Simulation summary

At the r2SCAN on HSE06 geometries level, a nearest-neighbor Mg(Al)–Mg(Al) pair in wurtzite aluminum nitride (space group P63mc, hexagonal) (charge -1, spin 1/2, about Cs symmetry) shows a net spin on all the Al atoms of 0.00 electrons, a net spin on all the Mg atoms of 0.03 electrons and a net spin on all the N atoms of 0.98 electrons.